{"formula": "Li4Co5O10", "sg": "C2/m", "xc": "r²SCAN+U", "largest atomic moment [μB]": 1.02, "magnetisation [T]": 0.00, "lead of parallel spins over the best other order [meV per magnetic atom]": -15}
{"formula": "Fe2O5Sr2", "sg": "Cmmm", "expt.": "Fe2O5Sr2 (Pnma): ordered moment = 4.5 μB (for Fe, 77 K)", "xc": "r²SCAN+U", "largest atomic moment [μB]": 3.73, "magnetisation [T]": 0.00, "lead of parallel spins over the best other order [meV per magnetic atom]": -316}
{"formula": "Br6CdMo", "sg": "P312", "xc": "r²SCAN+rVV10", "largest atomic moment [μB]": 1.60, "magnetisation [T]": 0.10, "size of the spin polarisation at Fermi level [%]": 100, "lead of parallel spins over the best other order [meV per magnetic atom]": 23}
{"formula": "cubic perovskite F3NiRb", "expt.": "F3NiRb (P63/mmc): saturation magnetisation = 0.125 T", "xc": "r²SCAN+U", "largest atomic moment [μB]": 1.75, "magnetisation [T]": 0.00, "lead of parallel spins over the best other order [meV per magnetic atom]": -63}
{"formula": "LuFeO2(OH)2", "sg": "Cc", "xc": "r²SCAN+U", "largest atomic moment [μB]": 3.93, "magnetisation [T]": 0.00, "lead of parallel spins over the best other order [meV per magnetic atom]": -86}
{"formula": "johannsenite (CaMnO6Si2)", "xc": "GGA-PBE", "largest atomic moment [μB]": 4.12, "magnetisation [T]": 0.00, "lead of parallel spins over the best other order [meV per magnetic atom]": -21}
{"formula": "Ba9Sr40Zn26", "sg": "P2/m", "xc": "r²SCAN", "remark": "the magnetic order is undecided", "largest atomic moment [μB]": 0.14, "magnetisation [T]": 0.00, "size of the spin polarisation at Fermi level [%]": 4, "lead of parallel spins over the best other order [meV per magnetic atom]": 302}
{"formula": "EuSe4Sr", "sg": "P4/nbm", "xc": "r²SCAN", "largest atomic moment [μB]": 6.82, "magnetisation [T]": 0.50, "size of the spin polarisation at Fermi level [%]": 86, "lead of parallel spins over the best other order [meV per magnetic atom]": 0.0}